DFT results

Formula	Symmetry	Method	Result
SnNi₂	Fd3̄m	SevenNet-l3i5 (machine-learned potential)	shear modulus (VRH average) 10.85 GPa; isotropic Young's modulus in the Voigt–Reuss–Hill (VRH) scheme 31.75 GPa; second-order elastic constant C11 142.1 GPa; second-order elastic constant C12 140.2 GPa; second-order elastic constant C44 31.87 GPa; Poisson's ratio νH in the Hill approximation 0.462
calcite-type cadmium carbonate	-	r2SCAN	shear modulus (VRH average) 36.35 GPa; isotropic Young's modulus in the Voigt–Reuss–Hill (VRH) scheme 97.95 GPa; second-order elastic constant C11 195.4 GPa; second-order elastic constant C12 101.1 GPa; second-order elastic constant C13 82.31 GPa
Ca2GeO4	Fddd	PET-OMat-S (machine-learned potential)	shear modulus (VRH average) 43.75 GPa; isotropic Young's modulus in the Voigt–Reuss–Hill (VRH) scheme 113.0 GPa; Poisson's ratio νH in the Hill approximation 0.291; longitudinal acoustic velocity (polycrystalline average) 6.458 km/s; shear sound speed (polycrystalline) 3.503 km/s; Debye temperature from elastic wave velocities 478.0 K
Al₂Ga₅SbAs₆	R3m	PBEsol	shear modulus (VRH average) 38.57 GPa; isotropic Young's modulus in the Voigt–Reuss–Hill (VRH) scheme 96.94 GPa; second-order elastic constant C11 123.7 GPa; second-order elastic constant C12 42.27 GPa; second-order elastic constant C13 33.00 GPa; second-order elastic constant C33 133.8 GPa